| formula | symmetry | system | theory | result | experimental value |
|---|---|---|---|---|---|
| Cr$_2$O$_3$ | Pccn, no. 56 | - | r²SCAN+U | crystallographic density D$_x$ 5.22 g/cm³; E$_{hull}$ (compound itself excluded from the hull) 161 meV per atom | Cr2O3 (corundum, R-3c): density = 5.21 g/cm³ |
| YRh2B2C | I4/mmm | no spin | r2SCAN | crystallographic density D$_x$ 7.42 g/cm³; cohesive energy per atom 6.51 eV/atom; DOS at the Fermi level 0.334 per eV per atom | - |
| MgFe(CN)$_4$ | Cmmm, no. 65 | non-spin-polarized | r2SCAN | formation enthalpy 0.07 eV/atom | - |
| BiAu3I6 | R3 | - | r²SCAN+rVV10 | volume 38.3 Å3/atom | - |